Formula & System & Functional & Mean bond length ⟨r⟩ of the stretching bonds [Å] & k∥ (Cartesian, interatomic, along the bond) [eV/Å²] & H···O hydrogen bond distance [Å] \\
\hline
SiO2(101) (α-cristobalite, 4.9 single silanols/nm²) & band of the O-H stretch of weakly hydrogen-bonded OH bonded to Si (the lower in wavenumber of 2 such; one mode per cell) at the reacting site before the step Sn-O-H* + HfCl4 → Sn-O-HfCl3* + HCl (earlier: SnCl4 binds at O-H and loses Cl as HCl, then H2O replaces the grafted group's Cl with OH, releasing HCl (three times)), 1.6 nm² supercell & r2SCAN+rVV10 & 0.969 & 46.7 & 2.27 \\